Computed values

SrRuP in P4/nmm, -0.8% biaxial strain in the (001) plane by HSE06 (remark: without LO-TO splitting) -> highest phonon wavenumber at q = 0 (without LO–TO splitting) 383 cm-1